DFT results

Within RPBE, Zr<sub>7</sub>Co<sub>6</sub> [R-3m] is found to have a near-Fermi-level density of states (DOS, window half-width ≈ 0.4 eV) of 1.105 states/eV per atom. monoclinic Nb6C5 [C2/m] was studied in LDA (VWN), where its near-Fermi-level density of states (DOS, window half-width ≈ 0.4 eV) equals 0.341 states/eV per atom. WCu<sub>5</sub> [P6<sub>3</sub>22] was studied in rSCAN (remark: doubtful: the average over energy may be far from the value at the Fermi level itself, and can even change the other way), where its near-Fermi-level density of states (DOS, window half-width ≈ 0.4 eV) equals 0.611 states/eV per atom. Within PBE, linnaeite (Co<sub>3</sub>S<sub>4</sub>) is found to have a near-Fermi-level density of states (DOS, window half-width ≈ 0.4 eV) of 0.665 states/eV per atom.